Q: What does LDA give for As2 O1 Sr4 (No. 139)?
A: The theoretical band gap is 1.10 eV.